Calculated properties

We ran r²SCAN on half-Heusler LuNiSb (F-43m) and found that its elastic constant C11 is 212 GPa, its elastic constant C12 is 52.5 GPa and its elastic constant C44 is 62.2 GPa. We ran r2SCAN and HSE06 on Sr2GdCu2GaO7 (Ima2) and found that its elastic constant C44 is 68.4 GPa, its elastic constant C55 is 51.0 GPa and its elastic constant C66 is 54.8 GPa. When AsBeCsO4 (Pna2_1) is calculated with r²SCAN, the elastic constant C44 is 46.5 GPa, the elastic constant C55 is 24.6 GPa and the elastic constant C66 is 42.4 GPa. When ordered In0.25Ga0.75N (Cm) is calculated with r²SCAN, the elastic constant C44 is 88.0 GPa, the elastic constant C55 is 102 GPa, the elastic constant C66 is 81.5 GPa, the elastic constant C15 is 24.8 GPa, the elastic constant C25 is -10.7 GPa and the elastic constant C35 is -7.8 GPa. We ran r²SCAN on F2La2SSe (P4mm) and found that its elastic constant C11 is 152 GPa, its elastic constant C12 is 64.7 GPa, its elastic constant C13 is 71.0 GPa, its elastic constant C33 is 123 GPa, its elastic constant C44 is 45.4 GPa and its elastic constant C66 is 55.0 GPa. When Ba2F4MoO3 (Cc) is calculated with r²SCAN, the elastic constant C11 is 97.1 GPa, the elastic constant C12 is 47.5 GPa, the elastic constant C13 is 45.5 GPa, the elastic constant C22 is 93.4 GPa, the elastic constant C23 is 48.7 GPa and the elastic constant C33 is 109 GPa. When aluminum niobate (Pnc2) is calculated with r²SCAN, the elastic constant C11 is 405 GPa, the elastic constant C12 is 167 GPa, the elastic constant C13 is 96.0 GPa, the elastic constant C22 is 383 GPa, the elastic constant C23 is 165 GPa and the elastic constant C33 is 291 GPa. We ran r²SCAN on Ag2MgS4Sn (I-4) and found that its elastic constant C16 is -0.2 GPa. When NaYNiWO6 (P21) is calculated with r2SCAN+U and HSE06, the elastic constant C11 is 241 GPa, the elastic constant C12 is 113 GPa, the elastic constant C13 is 97.9 GPa, the elastic constant C22 is 248 GPa, the elastic constant C23 is 103 GPa and the elastic constant C33 is 240 GPa. When AlCuSTe (Cc) is calculated with r²SCAN, the elastic constant C44 is 45.2 GPa, the elastic constant C55 is 45.7 GPa, the elastic constant C66 is 21.5 GPa, the elastic constant C15 is -1.8 GPa, the elastic constant C25 is 0.8 GPa and the elastic constant C35 is -1.7 GPa. We ran r2SCAN+U and HSE06 on B2BaFe2O7 (R32) and found that its elastic constant C11 is 139 GPa, its elastic constant C12 is 63.6 GPa, its elastic constant C13 is 65.0 GPa, its elastic constant C33 is 105 GPa, its elastic constant C44 is 7.1 GPa and its elastic constant C14 is 3.0 GPa. When cadmium hydroxide (Cm) is calculated with r²SCAN, the elastic constant C44 is 21.9 GPa, the elastic constant C55 is 28.9 GPa, the elastic constant C66 is 23.4 GPa, the elastic constant C15 is 4.6 GPa, the elastic constant C25 is 1.0 GPa and the elastic constant C35 is -12.2 GPa. When Sc2AlCrO6 (R3) is calculated with r2SCAN+U and HSE06, the elastic constant C11 is 377 GPa, the elastic constant C12 is 176 GPa, the elastic constant C13 is 124 GPa, the elastic constant C33 is 265 GPa, the elastic constant C44 is 112 GPa and the elastic constant C14 is 3.1 GPa. We ran r2SCAN and HSE06 on AlCu2O7Sr2Y (Ima2) and found that its elastic constant C11 is 173 GPa, its elastic constant C12 is 74.8 GPa, its elastic constant C13 is 71.2 GPa, its elastic constant C22 is 252 GPa, its elastic constant C23 is 90.2 GPa and its elastic constant C33 is 277 GPa. We ran r²SCAN on Bi3FO14Se5 (P2_1) and found that its elastic constant C46 is -1.5 GPa. When AgLaNb2O7 (I-4m2) is calculated with r²SCAN, the elastic constant C11 is 272 GPa, the elastic constant C12 is 36.0 GPa, the elastic constant C13 is 77.6 GPa, the elastic constant C33 is 118 GPa, the elastic constant C44 is 6.5 GPa and the elastic constant C66 is 61.4 GPa.